{"compound": "La2ScGaO6", "space_group": "P2_1/c", "method": "GGA-PBEsol", "bulk elastic modulus [GPa]": 171}
{"compound": "CsKH6GeO6", "space_group": "R3", "method": "GGA-PBE", "volume [Å³ per atom]": 12}
{"compound": "Ba2ScTaO6", "space_group": "P4/mmm", "method": "revTPSS", "remark": "doubtful", "m_h* (harmonic average over directions) [m₀]": 1.598}
{"compound": "WTi3O8", "space_group": "C2/m", "system": "+1% biaxial strain in the (001) plane", "method": "PET-OMat-S (machine-learned potential)", "volume [Å³ per atom]": 11}